{"formula": "MoRh2Al", "sg": "P4/mmm", "xc": "DFT (r2SCAN)", "remark": "doubtful", "electron-phonon resistivity at 300 K [μΩ·cm]": 9.4}
{"formula": "Ti6AgGa", "sg": "P-6m2, hexagonal", "xc": "DFT (PBEsol)", "remark": "doubtful", "electron-phonon resistivity at 300 K [μΩ·cm]": 165.4}